Simulation summary

Q: What does r2SCAN+D3 give for NaBrO3 in P213 (remark: of the electrons alone, at long wavelengths)?
A: The refraction index is 1.65 and the n_max − n_min is 0.000.
Experimentally, it has a refractive index of 1.661 (cubic, at 347.15 nm).

Q: What does rev-vdW-DF2 give for LuAg2 in I4/mmm?
A: The formation energy per atom is -0.34 eV/atom.